Simulation summary

| Crystal | Symmetry | System | Method | Remark | Result |
|---|---|---|---|---|---|
| Ag2HgGeTe4 | I-4 | cobalt-on-silver substitution (Co(Ag)) (site 1 of 2), 1 out of 8 | PBEsol+SOC | doubtful | net spin magnetisation per cell 2.037 μ_B |
| Cu2ZnI4 | I-42m | cadmium-on-copper substitution (Cd(Cu)), 1 out of 10 | r²SCAN+D3(BJ)-ATM | - | net spin magnetisation per cell 1 μ_B; maximum local spin moment 0.389 μ_B |
| CdZn2SSe2 | I-4m2 | phosphorus-on-selenium substitution (P(Se)), 1 out of 10 | PBEsol | - | net spin magnetisation per cell 0.909 μ_B; maximum local spin moment 0.211 μ_B |
| BaSr8As6 | R-3 | neutral arsenic self-interstitial (As(i)), 30 atoms/cell | r²SCAN | - | net spin magnetisation per cell 0.999 μ_B; maximum local spin moment 0.158 μ_B |
| In4P3Sb | Pmm2 | neutral antimony vacancy defect (Vac(Sb)), 32 atoms/cell | r²SCAN | - | net spin magnetisation per cell 1 μ_B |
| Mg2GeO4 | Fd-3m | Br substituting for O, 1 in 32 | PBEsol | - | net spin magnetisation per cell 0.926 μ_B; maximum local spin moment 0.131 μ_B |
| W3MoS7Se | Pm | neutral W-on-S antisite (site 5 of 7), 24-atom cell | optB88-vdW | - | net spin magnetisation per cell 2.002 μ_B; maximum local spin moment 1.299 μ_B |
| BaTl2Cr2O8 | R-3m | neutral Tl vacancy, 26-atom cell | r²SCAN+rVV10 | doubtful: the moment doesn't fit the electron count, so bands are partly filled on this k-mesh | net spin magnetisation per cell 0.875 μ_B; maximum local spin moment 0.253 μ_B |